Task: estimate the rev-vdW-DF2 result for the reaction 5 Ti(C6H6)2(g) + 3 SiH3CH3(g) → Ti5Si3(s) + 10 C6H6(g) + 3/2 C2H4(g) + 6 H2(g) (remark: this method missed its lab check, putting depositions too far uphill).
Answer: ΔE_el for the reaction -3.43 eV, reaction Gibbs energy at 200 °C with all gaseous species at partial pressures of 1 bar -9.33 eV, reaction Gibbs energy at 300 °C with all gaseous species at partial pressures of 1 bar -10.47 eV and reaction Gibbs energy at 400 °C with all gaseous species at partial pressures of 1 bar -11.62 eV

Task: estimate the optB88-vdW//rev-vdW-DF2 result for the reaction TiF4(g) + 3/2 Si2H6(g) → TiSi2(s) + SiF4(g) + 9/2 H2(g) (remark: this method missed its lab check, putting depositions too far uphill).
Answer: ΔE_el for the reaction -1.26 eV, reaction Gibbs energy at 200 °C with all gaseous species at partial pressures of 1 bar -2.60 eV, reaction Gibbs energy at 300 °C with all gaseous species at partial pressures of 1 bar -2.84 eV and reaction Gibbs energy at 400 °C with all gaseous species at partial pressures of 1 bar -3.10 eV